Relaxed structures from a DFT study of the reaction B-N-H* + AlMe3 → B-N-AlMe2* + CH4 (next cycle's ligand exchange; following N-H* + BCl3 → N-BCl2* + HCl and then N-BCl2* + NH3 → N-BCl(NH2)* + HCl and then N-BCl(NH2)* + NH3 → N-B(NH2)2* + HCl; the grafted B is bonded to one NH of the surface) on β-Si3N4(0001) with 6.0 NH2 and 6.0 NH per nm²

They can include metastable forms, forms that only their symmetry keeps from distorting, and reference structures, such as a clean host or a free molecule. Many lattices were held, and may come from another functional. Learned potentials proposed many of the starting structures, and made any amorphous part.

A slab (1 Al, 1 B, 3 C, 57 H, 71 N and 45 Si atoms), relaxed in r2SCAN+rVV10 with the first 60 atoms held:
178
Lattice="13.1581 0 0 -6.5791 11.3953 0 0 0 27.5" pbc="T T F"
H 10.907 0.976 6
H 6.859 1.361 6
H 1.971 1.461 6
H 4.328 4.775 6
H 0.28 5.159 6
H 8.55 5.26 6
H -2.251 8.573 6
H 6.859 8.958 6
H 1.971 9.058 6
H 4.546 1.866 6.36
H -0.657 2.727 6.36
H 9.268 3.005 6.359
H -2.033 5.664 6.36
H 5.922 6.525 6.36
H 2.69 6.803 6.359
H 4.546 9.463 6.36
H -0.657 10.323 6.36
H -3.89 10.602 6.359
N 8.772 0 7.197
Si 10.487 0.212 7.197
Si 7.731 1.378 7.197
Si 1.52 2.207 7.197
N -0.203 2.392 7.197
N 4.609 2.426 7.197
N 8.752 2.779 7.197
N 2.193 3.798 7.197
Si 3.908 4.011 7.197
Si 1.152 5.177 7.197
Si 8.099 6.006 7.197
N -1.97 6.225 7.197
N 6.376 6.19 7.197
N 2.173 6.577 7.197
N -4.386 7.597 7.197
Si -2.672 7.809 7.197
Si 7.731 8.975 7.197
Si 1.52 9.804 7.197
N -0.203 9.989 7.197
N 4.609 10.023 7.197
N -4.406 10.375 7.197
N 4.386 0 8.649
N 10.985 1.02 8.649
N 1.97 1.372 8.649
N 6.782 1.406 8.649
Si 5.059 1.591 8.649
Si -1.152 2.42 8.649
Si 9.251 3.586 8.649
N -2.193 3.798 8.649
N 4.406 4.818 8.649
N 0.203 5.205 8.649
N 8.549 5.171 8.649
Si -1.52 5.39 8.649
Si 5.427 6.218 8.649
Si 2.672 7.384 8.649
N 4.386 7.597 8.649
N -2.173 8.617 8.649
N 1.97 8.969 8.649
N 6.782 9.003 8.649
Si 5.059 9.188 8.649
Si -1.152 10.017 8.649
Si -3.908 11.183 8.649
Si 10.492 0.201 10.103
Si 7.737 1.39 10.103
Si 1.505 2.208 10.101
N -0.219 2.393 10.094
N 4.615 2.412 10.094
N 8.76 2.791 10.094
N 2.193 3.799 10.133
Si 3.915 3.998 10.101
Si 1.159 5.189 10.101
Si 8.087 6.007 10.102
N -1.959 6.213 10.095
N 6.362 6.189 10.093
N 2.184 6.588 10.091
N -4.385 7.597 10.131
Si -2.664 7.798 10.103
Si 7.738 8.987 10.102
Si 1.504 9.802 10.104
N -0.22 9.989 10.096
N 4.615 10.009 10.096
N -4.401 10.389 10.093
N 2.191 11.393 10.135
Si 2.678 7.397 11.545
N 4.378 0.001 11.64
N 10.989 1.003 11.554
N 1.947 1.376 11.555
N 6.791 1.426 11.56
Si 5.071 1.583 11.553
Si -1.165 2.409 11.554
Si 9.251 3.604 11.554
N -2.189 3.803 11.643
N 4.42 4.793 11.558
N 0.221 5.23 11.559
N 8.533 5.175 11.556
Si -1.502 5.39 11.559
Si 5.424 6.203 11.556
N 4.393 7.596 11.644
N -2.167 8.6 11.557
N 1.941 8.962 11.563
N 6.797 9.018 11.557
Si 5.08 9.186 11.557
Si -1.171 10.009 11.553
Si -3.919 11.198 11.554
N -0.159 2.426 12.934
N 4.555 2.432 12.945
N 8.77 2.725 12.934
N 6.425 6.221 12.939
N -2.013 6.255 12.941
N 2.229 6.491 12.931
N -0.167 10.05 12.933
N 4.557 10.054 12.934
N -4.409 10.325 12.938
Si 10.474 0.234 13.023
Si 7.73 1.373 13.016
Si 1.531 2.203 13.02
Si 3.902 4.009 13.016
Si 1.153 5.154 13.017
Si 8.122 6.009 13.02
Si -2.68 7.828 13.024
Si 7.723 8.962 13.025
Si 1.523 9.821 13.015
N 8.768 0.004 13.172
N 2.197 3.79 13.179
N -4.385 7.599 13.177
H 3.046 6.327 13.53
H 4.094 1.8 13.603
H 9.536 2.662 13.609
H -0.506 3.096 13.621
H -2.433 5.624 13.625
H 6.092 6.914 13.612
H -3.652 10.284 13.622
H -0.529 10.7 13.629
H 4.227 9.426 13.663
H 2.077 7.902 14.112
N 10.903 1.15 14.419
N 2.096 1.372 14.424
N 4.334 4.929 14.412
N 0.162 5.111 14.425
N 8.685 5.178 14.424
N -2.245 8.73 14.429
N 1.973 8.882 14.394
N 6.723 8.884 14.426
H 11.888 1.347 14.538
N 6.759 1.356 14.461
H 6.014 2.047 14.456
H 8.387 4.218 14.54
H 5.309 5.171 14.535
H 1.78 0.421 14.561
H -0.515 5.848 14.567
H -1.269 8.926 14.604
H 6.099 9.649 14.636
H 10.521 0.772 15.279
H 7.346 1.515 15.275
H 2.04 1.904 15.282
H 3.935 4.603 15.283
H 0.619 4.833 15.282
H 8.582 5.699 15.286
H -2.722 8.45 15.276
H 7.166 8.542 15.269
H 0.61 10.898 15.745
B 1.695 9.066 15.767
H 4.413 10.197 15.968
H 5.306 6.936 16.167
H 2.368 7.129 16.222
N 0.998 10.158 16.315
N 2.175 7.998 16.716
C 4.476 10.181 17.063
C 5.104 6.932 17.246
H 0.92 10.322 17.304
H 5.521 10.405 17.317
H 1.499 7.787 17.445
H 3.873 11.021 17.431
H 4.726 5.933 17.503
H 6.076 7.026 17.749
Al 3.905 8.422 17.768
C 3.185 8.397 19.61
H 2.383 9.133 19.763
H 2.778 7.421 19.904
H 3.955 8.639 20.353

A slab (1 Al, 1 B, 3 C, 57 H, 71 N and 45 Si atoms), relaxed in r2SCAN+rVV10 with the first 60 atoms held:
178
Lattice="13.1581 0 0 -6.5791 11.3953 0 0 0 27.5" pbc="T T F"
H 10.907 0.976 6
H 6.859 1.361 6
H 1.971 1.461 6
H 4.328 4.775 6
H 0.28 5.159 6
H 8.55 5.26 6
H -2.251 8.573 6
H 6.859 8.958 6
H 1.971 9.058 6
H 4.546 1.866 6.36
H -0.657 2.727 6.36
H 9.268 3.005 6.359
H -2.033 5.664 6.36
H 5.922 6.525 6.36
H 2.69 6.803 6.359
H 4.546 9.463 6.36
H -0.657 10.323 6.36
H -3.89 10.602 6.359
N 8.772 0 7.197
Si 10.487 0.212 7.197
Si 7.731 1.378 7.197
Si 1.52 2.207 7.197
N -0.203 2.392 7.197
N 4.609 2.426 7.197
N 8.752 2.779 7.197
N 2.193 3.798 7.197
Si 3.908 4.011 7.197
Si 1.152 5.177 7.197
Si 8.099 6.006 7.197
N -1.97 6.225 7.197
N 6.376 6.19 7.197
N 2.173 6.577 7.197
N -4.386 7.597 7.197
Si -2.672 7.809 7.197
Si 7.731 8.975 7.197
Si 1.52 9.804 7.197
N -0.203 9.989 7.197
N 4.609 10.023 7.197
N -4.406 10.375 7.197
N 4.386 0 8.649
N 10.985 1.02 8.649
N 1.97 1.372 8.649
N 6.782 1.406 8.649
Si 5.059 1.591 8.649
Si -1.152 2.42 8.649
Si 9.251 3.586 8.649
N -2.193 3.798 8.649
N 4.406 4.818 8.649
N 0.203 5.205 8.649
N 8.549 5.171 8.649
Si -1.52 5.39 8.649
Si 5.427 6.218 8.649
Si 2.672 7.384 8.649
N 4.386 7.597 8.649
N -2.173 8.617 8.649
N 1.97 8.969 8.649
N 6.782 9.003 8.649
Si 5.059 9.188 8.649
Si -1.152 10.017 8.649
Si -3.908 11.183 8.649
Si 10.49 0.203 10.102
Si 7.74 1.387 10.101
Si 1.504 2.208 10.101
N -0.219 2.391 10.095
N 4.618 2.414 10.094
N 8.759 2.792 10.093
N 2.193 3.798 10.134
Si 3.914 3.998 10.101
Si 1.159 5.189 10.101
Si 8.087 6.004 10.104
N -1.964 6.211 10.095
N 6.361 6.193 10.098
N 2.182 6.59 10.092
N -4.385 7.596 10.137
Si -2.662 7.797 10.103
Si 7.741 8.984 10.097
Si 1.505 9.801 10.111
N -0.22 9.986 10.093
N 4.619 10.011 10.094
N -4.402 10.388 10.092
N 2.193 11.392 10.128
Si 5.069 9.183 11.548
Si -3.902 11.204 11.544
N 4.389 0.004 11.636
N 10.992 0.999 11.554
N 1.949 1.372 11.555
N 6.798 1.418 11.554
Si 5.084 1.588 11.554
Si -1.164 2.405 11.557
Si 9.246 3.595 11.558
N 10.964 3.796 11.646
N 4.414 4.799 11.556
N 0.212 5.218 11.553
N 8.53 5.173 11.558
Si -1.507 5.382 11.555
Si 5.414 6.206 11.555
Si 2.661 7.404 11.552
N 4.384 7.596 11.649
N -2.17 8.599 11.559
N 1.94 8.969 11.571
N 6.795 9.01 11.561
Si -1.161 10.007 11.554
N -0.155 2.423 12.936
N 4.571 2.45 12.937
N 8.764 2.707 12.933
N -2.019 6.245 12.937
N 6.431 6.23 12.934
N 2.194 6.492 12.92
N -0.171 10.023 12.934
N 4.588 10.053 12.936
N -4.367 10.31 12.925
Si 10.474 0.229 13.023
Si 7.729 1.347 13.018
Si 1.537 2.205 13.019
Si 3.897 4.014 13.013
Si 1.139 5.148 13.013
Si 8.127 5.996 13.03
Si -2.667 7.82 13.027
Si 7.762 8.953 12.986
Si 1.518 9.797 13.064
N 2.195 3.793 13.178
N -4.384 7.593 13.2
N 2.195 11.379 13.164
H 4.159 1.817 13.625
H 9.525 2.645 13.614
H -0.497 3.097 13.623
H -2.438 5.614 13.623
H 2.977 6.395 13.567
H -3.584 10.236 13.579
H -0.522 10.678 13.634
H 5.999 6.715 13.713
H 4.285 9.405 13.667
H 1.782 7.919 14.247
H 6.148 9.975 14.211
N 10.91 1.122 14.427
N 6.73 1.287 14.425
N 2.113 1.377 14.42
N 4.342 4.923 14.423
N 0.145 5.092 14.42
N 8.7 5.151 14.41
N -2.239 8.721 14.436
H 1.85 0.409 14.53
H 11.886 1.362 14.538
H 8.432 4.18 14.503
H -0.52 5.844 14.546
N 1.911 8.906 14.471
N 6.817 9.242 14.502
H 6.076 2.045 14.564
H 5.331 5.003 14.621
H -1.257 8.921 14.579
H 3.971 7.346 15.027
H 7.514 9.738 15.064
H 10.541 0.664 15.259
H 7.238 1.081 15.276
H 2.014 1.888 15.288
H 3.846 4.642 15.261
H 0.648 4.906 15.279
H 8.592 5.646 15.286
H -2.666 8.374 15.287
B 2.98 9.105 15.448
N 4.092 8.209 15.551
H 6.601 5.95 16.113
Al 5.818 8.477 16.124
N 2.941 10.288 16.258
H 2.061 10.762 16.371
C 6.764 6.851 16.713
H 7.85 7.008 16.777
H 5.81 11.009 16.792
H 3.545 10.377 17.06
C 6.087 10.064 17.279
H 7.142 10.165 17.572
H 6.434 6.604 17.73
H 3.639 7.755 18.186
H 5.528 10.017 18.222
C 3.649 7.76 19.277
H 4.675 7.847 19.633
H 3.065 8.606 19.641
H 3.212 6.834 19.651

A slab (1 Al, 1 B, 3 C, 57 H, 71 N and 45 Si atoms), relaxed in r2SCAN+rVV10 with the first 60 atoms held:
178
Lattice="13.1581 0 0 -6.5791 11.3953 0 0 0 27.5" pbc="T T F"
H 10.907 0.976 6
H 6.859 1.361 6
H 1.971 1.461 6
H 4.328 4.775 6
H 0.28 5.159 6
H 8.55 5.26 6
H -2.251 8.573 6
H 6.859 8.958 6
H 1.971 9.058 6
H 4.546 1.866 6.36
H -0.657 2.727 6.36
H 9.268 3.005 6.359
H -2.033 5.664 6.36
H 5.922 6.525 6.36
H 2.69 6.803 6.359
H 4.546 9.463 6.36
H -0.657 10.323 6.36
H -3.89 10.602 6.359
N 8.772 0 7.197
Si 10.487 0.212 7.197
Si 7.731 1.378 7.197
Si 1.52 2.207 7.197
N -0.203 2.392 7.197
N 4.609 2.426 7.197
N 8.752 2.779 7.197
N 2.193 3.798 7.197
Si 3.908 4.011 7.197
Si 1.152 5.177 7.197
Si 8.099 6.006 7.197
N -1.97 6.225 7.197
N 6.376 6.19 7.197
N 2.173 6.577 7.197
N -4.386 7.597 7.197
Si -2.672 7.809 7.197
Si 7.731 8.975 7.197
Si 1.52 9.804 7.197
N -0.203 9.989 7.197
N 4.609 10.023 7.197
N -4.406 10.375 7.197
N 4.386 0 8.649
N 10.985 1.02 8.649
N 1.97 1.372 8.649
N 6.782 1.406 8.649
Si 5.059 1.591 8.649
Si -1.152 2.42 8.649
Si 9.251 3.586 8.649
N -2.193 3.798 8.649
N 4.406 4.818 8.649
N 0.203 5.205 8.649
N 8.549 5.171 8.649
Si -1.52 5.39 8.649
Si 5.427 6.218 8.649
Si 2.672 7.384 8.649
N 4.386 7.597 8.649
N -2.173 8.617 8.649
N 1.97 8.969 8.649
N 6.782 9.003 8.649
Si 5.059 9.188 8.649
Si -1.152 10.017 8.649
Si -3.908 11.183 8.649
Si 10.492 0.202 10.104
Si 7.738 1.39 10.104
Si 1.505 2.207 10.103
N -0.219 2.39 10.094
N 4.62 2.413 10.097
N 8.76 2.791 10.095
N 2.193 3.798 10.132
Si 3.914 3.997 10.101
Si 1.158 5.187 10.099
Si 8.087 6.005 10.103
N -1.964 6.213 10.092
N 6.361 6.19 10.094
N 2.182 6.589 10.089
N -4.385 7.596 10.131
Si -2.664 7.799 10.103
Si 7.74 8.986 10.101
Si 1.503 9.802 10.104
N -0.22 9.99 10.095
N 4.616 10.01 10.094
N -4.399 10.389 10.095
N 2.192 11.393 10.139
N 0.211 5.22 11.549
Si 2.67 7.398 11.544
Si 5.078 9.183 11.549
N 4.385 0.003 11.648
N 10.991 1.002 11.559
N 1.951 1.374 11.556
N 6.799 1.42 11.562
Si 5.078 1.588 11.561
Si -1.162 2.41 11.556
Si 9.246 3.599 11.558
N -2.194 3.798 11.644
N 4.415 4.801 11.555
N 8.528 5.171 11.557
Si -1.51 5.387 11.553
Si 5.421 6.205 11.555
N 4.388 7.595 11.649
N -2.169 8.603 11.556
N 1.943 8.967 11.562
N 6.795 9.014 11.554
Si -1.165 10.008 11.557
Si -3.913 11.198 11.558
N -0.154 2.429 12.935
N 4.567 2.453 12.946
N 8.763 2.717 12.939
N 6.424 6.218 12.939
N -2.028 6.252 12.93
N 2.202 6.486 12.92
N -0.158 10.03 12.936
N 4.563 10.051 12.927
N -4.407 10.323 12.94
Si 10.484 0.232 13.028
Si 7.726 1.362 13.029
Si 1.538 2.203 13.022
Si 3.897 4.022 13.014
Si 1.135 5.141 13.01
Si 8.12 6.006 13.022
Si -2.682 7.829 13.022
Si 7.723 8.96 13.017
Si 1.53 9.817 13.025
N 2.197 3.792 13.172
N 8.769 7.598 13.18
N 2.199 11.392 13.208
H 3.012 6.34 13.529
H 4.128 1.82 13.618
H 9.516 2.677 13.629
H -0.48 3.123 13.612
H -2.448 5.618 13.612
H 6.088 6.901 13.619
H 4.224 9.409 13.637
H -3.648 10.271 13.622
H -0.51 10.688 13.632
H 1.866 7.867 14.1
N 10.951 1.121 14.43
N 6.713 1.302 14.425
N 2.109 1.384 14.428
N 4.325 4.953 14.423
N 0.124 5.08 14.398
N 8.688 5.176 14.422
N -2.242 8.732 14.424
N 1.989 8.848 14.376
N 6.715 8.898 14.431
H 11.927 1.387 14.474
H 6.025 2.036 14.53
H 5.318 5.122 14.538
H -0.569 5.81 14.493
H 1.813 0.43 14.579
H 8.388 4.223 14.574
H -1.256 8.916 14.562
H 6.112 9.698 14.578
H 10.666 0.665 15.289
H 7.177 1.108 15.302
H 2.073 1.927 15.281
H 3.921 4.576 15.275
H 0.61 4.944 15.276
H 8.697 5.713 15.278
H -2.645 8.379 15.284
H 7.245 8.696 15.271
H 3.459 7.067 15.613
B 2.61 9.006 15.629
H 0 7.377 15.942
H 2.253 11.042 15.994
N 3.173 7.777 16.291
N 2.767 10.236 16.309
H 2.152 4.46 16.527
H 3.998 7.988 16.847
C 0.095 7.368 17.034
H 3.052 10.288 17.273
H -0.665 6.671 17.41
H -0.193 8.369 17.383
C 2.449 4.961 17.459
H 3.537 4.836 17.555
Al 1.914 6.872 17.639
H 2.009 4.366 18.27
C 2.529 7.729 19.313
H 2.349 8.812 19.327
H 3.6 7.58 19.51
H 2.007 7.332 20.193

A slab (1 Al, 1 B, 3 C, 57 H, 71 N and 45 Si atoms), relaxed in r2SCAN+rVV10 with the first 60 atoms held:
178
Lattice="13.1581 0 0 -6.5791 11.3953 0 0 0 27.5" pbc="T T F"
H 10.907 0.976 6
H 6.859 1.361 6
H 1.971 1.461 6
H 4.328 4.775 6
H 0.28 5.159 6
H 8.55 5.26 6
H -2.251 8.573 6
H 6.859 8.958 6
H 1.971 9.058 6
H 4.546 1.866 6.36
H -0.657 2.727 6.36
H 9.268 3.005 6.359
H -2.033 5.664 6.36
H 5.922 6.525 6.36
H 2.69 6.803 6.359
H 4.546 9.463 6.36
H -0.657 10.323 6.36
H -3.89 10.602 6.359
N 8.772 0 7.197
Si 10.487 0.212 7.197
Si 7.731 1.378 7.197
Si 1.52 2.207 7.197
N -0.203 2.392 7.197
N 4.609 2.426 7.197
N 8.752 2.779 7.197
N 2.193 3.798 7.197
Si 3.908 4.011 7.197
Si 1.152 5.177 7.197
Si 8.099 6.006 7.197
N -1.97 6.225 7.197
N 6.376 6.19 7.197
N 2.173 6.577 7.197
N -4.386 7.597 7.197
Si -2.672 7.809 7.197
Si 7.731 8.975 7.197
Si 1.52 9.804 7.197
N -0.203 9.989 7.197
N 4.609 10.023 7.197
N -4.406 10.375 7.197
N 4.386 0 8.649
N 10.985 1.02 8.649
N 1.97 1.372 8.649
N 6.782 1.406 8.649
Si 5.059 1.591 8.649
Si -1.152 2.42 8.649
Si 9.251 3.586 8.649
N -2.193 3.798 8.649
N 4.406 4.818 8.649
N 0.203 5.205 8.649
N 8.549 5.171 8.649
Si -1.52 5.39 8.649
Si 5.427 6.218 8.649
Si 2.672 7.384 8.649
N 4.386 7.597 8.649
N -2.173 8.617 8.649
N 1.97 8.969 8.649
N 6.782 9.003 8.649
Si 5.059 9.188 8.649
Si -1.152 10.017 8.649
Si -3.908 11.183 8.649
Si 10.492 0.2 10.102
Si 7.737 1.385 10.101
Si 1.505 2.209 10.103
N -0.221 2.391 10.097
N 4.618 2.413 10.094
N 8.759 2.79 10.096
N 2.192 3.799 10.129
Si 3.914 3.998 10.102
Si 1.159 5.189 10.101
Si 8.086 6.012 10.098
N -1.962 6.212 10.094
N 6.361 6.19 10.094
N 2.181 6.592 10.095
N -4.385 7.601 10.128
Si -2.664 7.798 10.101
Si 7.738 8.99 10.102
Si 1.506 9.802 10.102
N -0.218 9.987 10.093
N 4.619 10.009 10.097
N -4.399 10.392 10.094
N 2.193 11.392 10.127
Si 9.245 3.609 11.547
N 4.384 0.003 11.642
N 10.981 1.004 11.556
N 1.953 1.38 11.555
N 6.796 1.411 11.554
Si 5.078 1.588 11.556
Si -1.165 2.404 11.56
N 4.412 4.798 11.556
N 0.215 5.221 11.556
N 8.541 5.186 11.552
Si -1.504 5.386 11.555
Si 5.415 6.203 11.555
Si 2.67 7.398 11.556
N -2.164 8.6 11.554
N 1.949 8.97 11.562
N 6.8 9.017 11.557
Si 5.081 9.184 11.558
Si -1.166 10.01 11.551
Si -3.913 11.203 11.553
N -2.194 3.799 11.654
N 4.388 7.597 11.651
N -0.156 2.414 12.939
N 4.576 2.451 12.941
N 8.714 2.745 12.924
N 6.424 6.219 12.934
N -2.023 6.254 12.935
N 2.186 6.511 12.94
N -0.16 10.032 12.929
N 4.568 10.057 12.936
N -4.407 10.33 12.933
Si 10.472 0.225 13.025
Si 7.711 1.367 13.027
Si 1.54 2.205 13.024
Si 3.905 4.02 13.025
Si 1.145 5.15 13.018
Si 8.116 6.017 13.011
Si -2.681 7.831 13.018
Si 7.726 8.968 13.027
Si 1.534 9.825 13.014
N 8.768 0.011 13.162
N 2.197 3.795 13.181
N -4.383 7.601 13.181
H 4.169 1.819 13.631
H -0.493 3.086 13.63
H -2.428 5.616 13.618
H 2.973 6.41 13.589
H 6.082 6.901 13.613
H -3.662 10.306 13.629
H -0.505 10.707 13.613
H 9.267 2.996 13.733
H 4.253 9.428 13.671
H 1.733 7.926 14.24
N 2.103 1.384 14.433
N 4.34 4.936 14.412
N 0.129 5.095 14.412
N 8.643 5.178 14.442
N -2.237 8.727 14.423
N 1.939 8.91 14.427
N 6.741 8.901 14.426
N 10.979 0.912 14.528
N 6.761 1.287 14.455
H -0.565 5.821 14.523
H 1.78 0.441 14.6
H 11.97 1.128 14.566
H 5.305 5.196 14.552
H -1.266 8.958 14.573
H 6.074 9.625 14.644
H 6.082 2.001 14.669
H 8.111 4.352 14.689
H 10.475 1.719 14.873
H 8.696 5.792 15.247
H 7.207 0.889 15.272
H 2.086 1.939 15.279
H 3.875 4.719 15.283
H 0.575 4.846 15.285
H -2.72 8.485 15.277
H 7.098 8.458 15.259
H 4.539 7.557 15.663
H 3.032 11.109 15.741
B 1.994 9.269 15.796
N 2.435 10.508 16.303
H 2.227 5.009 16.364
H 0.872 7.587 16.39
C 4.661 7.563 16.754
N 1.535 8.239 16.801
H 5.459 6.84 16.974
H 5.047 8.553 17.029
H 2.593 10.627 17.292
C 2.31 5.267 17.428
H 1.077 8.668 17.602
Al 2.997 7.111 17.717
H 2.975 4.517 17.877
H 1.32 5.099 17.875
C 2.843 7.797 19.566
H 3.061 8.871 19.643
H 1.849 7.642 20.007
H 3.551 7.303 20.243

A slab (1 Al, 1 B, 3 C, 57 H, 71 N and 45 Si atoms), relaxed in r2SCAN+rVV10 with the first 60 atoms held:
178
Lattice="13.1581 0 0 -6.5791 11.3953 0 0 0 27.5" pbc="T T F"
H 10.907 0.976 6
H 6.859 1.361 6
H 1.971 1.461 6
H 4.328 4.775 6
H 0.28 5.159 6
H 8.55 5.26 6
H -2.251 8.573 6
H 6.859 8.958 6
H 1.971 9.058 6
H 4.546 1.866 6.36
H -0.657 2.727 6.36
H 9.268 3.005 6.359
H -2.033 5.664 6.36
H 5.922 6.525 6.36
H 2.69 6.803 6.359
H 4.546 9.463 6.36
H -0.657 10.323 6.36
H -3.89 10.602 6.359
N 8.772 0 7.197
Si 10.487 0.212 7.197
Si 7.731 1.378 7.197
Si 1.52 2.207 7.197
N -0.203 2.392 7.197
N 4.609 2.426 7.197
N 8.752 2.779 7.197
N 2.193 3.798 7.197
Si 3.908 4.011 7.197
Si 1.152 5.177 7.197
Si 8.099 6.006 7.197
N -1.97 6.225 7.197
N 6.376 6.19 7.197
N 2.173 6.577 7.197
N -4.386 7.597 7.197
Si -2.672 7.809 7.197
Si 7.731 8.975 7.197
Si 1.52 9.804 7.197
N -0.203 9.989 7.197
N 4.609 10.023 7.197
N -4.406 10.375 7.197
N 4.386 0 8.649
N 10.985 1.02 8.649
N 1.97 1.372 8.649
N 6.782 1.406 8.649
Si 5.059 1.591 8.649
Si -1.152 2.42 8.649
Si 9.251 3.586 8.649
N -2.193 3.798 8.649
N 4.406 4.818 8.649
N 0.203 5.205 8.649
N 8.549 5.171 8.649
Si -1.52 5.39 8.649
Si 5.427 6.218 8.649
Si 2.672 7.384 8.649
N 4.386 7.597 8.649
N -2.173 8.617 8.649
N 1.97 8.969 8.649
N 6.782 9.003 8.649
Si 5.059 9.188 8.649
Si -1.152 10.017 8.649
Si -3.908 11.183 8.649
Si 10.492 0.201 10.104
Si 7.738 1.388 10.103
Si 1.503 2.207 10.102
N -0.222 2.39 10.096
N 4.62 2.413 10.094
N 8.76 2.79 10.093
N 2.193 3.798 10.132
Si 3.914 3.997 10.101
Si 1.159 5.189 10.101
Si 8.087 6.009 10.1
N -1.962 6.212 10.094
N 6.361 6.19 10.094
N 2.18 6.592 10.094
N -4.385 7.598 10.129
Si -2.664 7.798 10.103
Si 7.74 8.987 10.1
Si 1.504 9.802 10.106
N -0.219 9.987 10.094
N 4.618 10.011 10.094
N -4.4 10.389 10.092
N 2.193 11.392 10.139
Si 9.245 3.606 11.548
N 4.383 0.001 11.639
N 10.984 1.001 11.561
N 1.946 1.372 11.555
N 6.799 1.416 11.557
Si 5.078 1.584 11.554
Si -1.167 2.406 11.558
N 4.412 4.801 11.556
N 0.215 5.219 11.554
N 8.534 5.18 11.554
Si -1.505 5.388 11.556
Si 5.419 6.205 11.555
Si 2.672 7.402 11.552
N 4.389 7.598 11.647
N -2.167 8.598 11.556
N 1.947 8.973 11.568
N 6.798 9.012 11.555
Si 5.08 9.184 11.551
Si -1.167 10.007 11.553
Si -3.913 11.198 11.554
N -2.194 3.8 11.65
N -0.157 2.43 12.938
N 4.556 2.447 12.932
N 8.738 2.728 12.921
N 6.421 6.217 12.939
N -2.014 6.254 12.937
N 2.201 6.494 12.926
N -0.16 10.035 12.928
N 4.57 10.058 12.926
N -4.403 10.321 12.935
Si 10.481 0.229 13.037
Si 7.711 1.366 13.032
Si 1.537 2.201 13.021
Si 3.897 4.018 13.014
Si 1.146 5.148 13.013
Si 8.117 6.008 13.02
Si -2.677 7.828 13.027
Si 7.727 8.96 13.019
Si 1.525 9.813 13.034
N 8.772 0.005 13.225
N 2.193 3.789 13.178
N -4.384 7.595 13.18
H 4.137 1.812 13.613
H -0.479 3.131 13.608
H -2.404 5.619 13.633
H 2.985 6.397 13.577
H 6.083 6.898 13.62
H -3.642 10.273 13.615
H -0.522 10.678 13.632
H 9.386 2.874 13.686
H 4.291 9.423 13.668
H 1.76 7.883 14.194
N 6.709 1.33 14.419
N 2.101 1.37 14.422
N 4.33 4.921 14.427
N 0.148 5.098 14.421
N 8.658 5.168 14.435
N -2.245 8.732 14.424
N 1.934 8.866 14.415
N 6.728 8.9 14.43
N 11.025 0.947 14.505
H 11.961 1.334 14.479
H 6.017 2.055 14.541
H 5.311 5.146 14.539
H 1.807 0.413 14.56
H -0.501 5.86 14.567
H -1.276 8.949 14.61
H 6.136 9.698 14.619
H 8.214 4.286 14.652
H 10.417 1.546 15.047
H 7.091 1.024 15.303
H 2.059 1.899 15.284
H 3.953 4.529 15.282
H 0.634 4.863 15.277
H 8.698 5.749 15.264
H -2.731 8.501 15.28
H 7.223 8.619 15.268
H 2.503 11.12 15.43
B 2.459 9.083 15.71
N 2.62 10.479 16.216
H -0.793 10.797 16.236
H 2.826 7.068 16.283
N 2.853 8.034 16.565
H 3.563 10.649 16.561
H 8.16 2.107 16.774
H -0.35 9.262 16.988
C -0.387 10.349 17.151
H 3.075 8.177 17.536
C 8.27 1.595 17.74
Al 1.387 11.021 17.732
H -1.14 10.514 17.933
H 9.285 1.823 18.095
H 7.589 2.11 18.43
C 2.164 10.075 19.291
H 3.263 10.095 19.316
H 1.858 9.022 19.354
H 1.843 10.535 20.233
